Task: estimate the ωB97X-D3(BJ) result for the gas-phase insertion Pt(MeCp)(CH3)3 + SiH2 → Pt(SiH2CH3)(MeCp)(CH3)2.
Answer: d(Pt-C) for the reacting bond of reactant 1 2.05 angstrom, MBO of the reacting Pt–C bond in reactant 1 0.95 and Hirshfeld charge q_Pt in reactant 1 0.49 e